compound & symmetry & case & theory & result \\
\hline
Fe6GaGe & #225 & H_i center & DFT (r2SCAN) & binding energy for single-H insertion 0.01 eV; ΔV_rel(H_i) 1.8 Å³; change in total magnetic moment of the cell on adding one H atom 0.44 μB; decrease in total magnetic moment on adding one H atom -0.44 μB \\
(103) CuNiMn2S4 surface & #121 & - & DFT (r2SCAN) & workfunction 5.71 eV \\